vysotskite (PdS) in P42/m, self-trapped electron by DFT (r2SCAN) (remark: no self-trapped carrier was found) => energy gain upon self-trapping 0.00 eV
Ba₃Al₄O₉ in P-1, excess electron self-trapped as a small polaron by DFT (r2SCAN) => energy gain upon self-trapping 0.26 eV, level position below the CBM 1.14 eV, lattice distortion energy 0.88 eV
CuMg₂AlSe₄ in I-42m, excess electron self-trapped as a small polaron by DFT (r2SCAN) (remark: no self-trapped carrier was found) => energy gain upon self-trapping 0.00 eV
BaPdTe in I4₁md, small hole polaron by r²SCAN+rVV10 (remark: no self-trapped carrier was found) => energy gain upon self-trapping 0.00 eV
AgCuAl₂O₄ in P-6m2, small hole polaron by DFT (r2SCAN) (remark: no self-trapped carrier was found) => energy gain upon self-trapping 0.00 eV
chalcopyrite InGaP₂, small hole polaron by DFT (r2SCAN) (remark: no self-trapped carrier was found) => energy gain upon self-trapping 0.00 eV
orthorhombic YF₃ in Pnma, small hole polaron by DFT (r2SCAN) => energy gain upon self-trapping 1.57 eV, E_t − E_v 4.24 eV, lattice distortion energy 2.67 eV, migration barrier 0.15 eV
C3H12NNaO8P2 in P-1, self-trapped hole by r²SCAN+rVV10 => energy gain upon self-trapping 1.15 eV, E_t − E_v 2.89 eV, lattice distortion energy 1.74 eV
monoclinic LaTaO₄, small hole polaron by DFT (r2SCAN) => energy gain upon self-trapping 0.70 eV, E_t − E_v 1.92 eV, lattice distortion energy 1.22 eV
CaSb₁₀O₁₀S₆ in C2/c, excess electron self-trapped as a small polaron by DFT (r2SCAN) (remark: The perfect crystal gains by a distortion that a defect or a carrier set off in another calculation, so it is probably unstable at 0 K, and these numbers are for the undistorted form) => energy gain upon self-trapping 0.39 eV, level position below the CBM 1.40 eV, lattice distortion energy 1.01 eV
AgMgInF₆ in P4₂nm, small hole polaron by DFT (r2SCAN) => energy gain upon self-trapping 1.30 eV, E_t − E_v 2.70 eV, lattice distortion energy 1.40 eV, migration barrier 0.46 eV
Zn₃GaAlSe₆ in R3, small hole polaron by DFT (r2SCAN) => energy gain upon self-trapping 0.05 eV, E_t − E_v 0.51 eV, lattice distortion energy 0.46 eV